compound	symmetry	system	functional	remark	total spin magnetic moment of the cell [μB]	max. atomic spin moment ms [μB]
ZrMnLi2Se4	P2/m, monoclinic	neutral zirconium vacancy (VZr), simulation box of 32 atoms	HSE06 hybrid DFT	not the ground state	16	4.310
CrLiCs2I6	P-3m1, trigonal	neutral oxygen interstitial defect (O_i), simulation box of 30 atoms	GGA-PBEsol	-	11	3.077
Ba2CoTaO6	Fm-3m	Hf substituting for Ta, 1 in 4	HSE06 hybrid DFT	-	0.999	0.120
tetragonal Ru2Ge3	-	titanium-on-ruthenium substitution (TiRu) (site 1 of 3), site fraction 1/16	r2SCAN+D3(BJ)-ATM	-	2.014	0.719